Within r2SCAN shifted to the HSE06 gap, PrCrO4Cl (#12) (remark: 4f levels left out) is found to have an absorption threshold for vertical transitions at α = 1 μm⁻¹ of 3.33 eV, a calculated blueshift of the absorption onset from the bandgap of 0.56 eV, an absorption threshold for vertical transitions at α = 10 μm⁻¹ of 3.66 eV, a coefficient of direct absorption for 589 nm light of 0.00 per μm and a theoretical maximum power conversion efficiency of a 0.5 μm thick solar cell from direct absorption of 2.2 %.
Within r2SCAN, HfZr2 (#189) is found to have an imaginary part of the dielectric constant due to interband transitions at 3 eV of 18 and an imaginary part of the dielectric constant due to interband transitions at 5 eV of 7.7.
Within r2SCAN+rVV10, K2TaBr6 (#14) is found to have an average Bader charge of K of 0.86 e, an average Bader charge of Ta of 2.06 e and an average Bader charge of Br of -0.63 e.
Within r2SCAN, CaZn3(CO3)4 (#155) is found to have a pressure derivative of the band gap of 22.1 meV/GPa, a calculated derivative of the band gap with respect to ln V of -2.58 eV, a calculated direct band gap deformation potential ∂E_g,dir/∂ln V of -2.90 eV and a bulk modulus under hydrostatic loading of 116 GPa.
Within r2SCAN, CoZn5 (#8) is found to have a formation energy of 0.0 eV/atom.
Within r2SCAN+U, NiTiF6 (#225) is found to have a Néel point of 8.0 K, a mean-field estimate of the ordering temperature of 11 K, a Curie-Weiss temperature θ_CW of -11 K, a bandwidth of spin-wave excitations of 2.9 meV and a speed of the fastest magnons of 2.0 km s⁻¹.
MnAl2O4 spinel (#227) was studied in HSE06, where its calculated E_g (direct) equals 4.59 eV.
Ti4VCo3 (Pmmm) was studied in r2SCAN, where its unscreened Drude plasma frequency ħω_p equals 3.37 eV, its lowest of the three principal unscreened plasma energies equals 2.99 eV, its lowest volume plasmon energy E_p equals 15.58 eV, its percentage of solar radiation absorbed by an opaque slab equals 46 %, its T_lum (film thickness 10 nm) equals 18 % and its hyperbolic window width equals 0.00 eV.